La2YBiO4Te2 in Amm2, #38, uniaxial strain ε = -1% along [010] by r²SCAN => cell length a 5.740 Å, length of lattice vector b 5.669 Å, lattice constant c 12.89 Å, D_calc 7.087 g cm⁻³, mean nearest-neighbour (NN) spacing 2.535 Å, minimum distance from O to its nearest neighbors 2.261 Å
MgBe7S5Se3 in P3m1, #156 by DD-r2SCANH => E_onset (α = 10 μm⁻¹) 6.244 eV, R(589 nm) 14.45 %, refractive index at 589 nm 2.227, extinction coefficient at 589 nm 0.000, refractive index at 193 nm 3.205, extinction coefficient at 193 nm 0.201